DFT results

| Crystal | Space group | System | Theory | Result |
|---|---|---|---|---|
| cubic calcium hexafluorozirconate | Fm-3m | - | r²SCAN+rVV10 | net moment 0.00 μB per atom |
| barium zirconium selenide | Pnma | temperature: 300 | Boltzmann equation in PET-MAD, on a structure that the potential relaxed and DFT didn't | share of the lattice thermal conductivity that is tunnelling between modes at 300 K by the Boltzmann equation in a learned potential 26 %; share of the heat-carrying phonons' scattering that is by four-phonon collisions at 300 K by the Boltzmann equation in a learned potential 9 %; free path beyond which half of the heat is carried at 300 K by the Boltzmann equation in a learned potential 3.4 nm |